LiNbO3-type lithium tantalate, (112̄0)-oriented surface, 10.3 Å thick by DFT-PBEsol → E_vac − E_CBM 3.34 eV
hafnium oxide (HfO₂) [Pca2₁], neutral H in an interstitial position, O-rich limit, 24-atom supercell by SevenNet-0 (machine-learned potential) → E_form 1.64 eV
ordered AlTe₀.₅Se₀.₂₅S₀.₂₅, 2D sheet by DFT-PBEsol → calculated widest DOS gap near the Fermi level EF 1.190 eV, calculated electronic gap between occupied and empty levels 1.190 eV
Zn₆S₅Se [P3m1] by HSE06@PBE → calculated widest DOS gap near the Fermi level EF 2.779 eV, calculated electronic gap between occupied and empty levels 2.779 eV
La₃YO₆ [P3m1], O-site N (site 3 of 6), sublattice concentration 1/18 by DFT (LDA) (remark: doubtful) → largest local magnetic moment (spin contribution) 0.494 μB
PbSnSe₂ [R3̄m], (112̄0)-oriented surface, 4.3 Å thick by PET-OMat-S (machine-learned potential) → surface energy γ 0.15 J/m^2
W₂MoSi₆ [Fmmm], (001)-oriented surface, 13.7 Å thick by DFT-PBE → workfunction 4.31 eV
Na2CdPb [F-43m], (110) surface, 5.3 Å film by DFT-r2SCAN → electronic density of states near the Fermi level (within about 0.2 eV) 0.161 states/eV per atom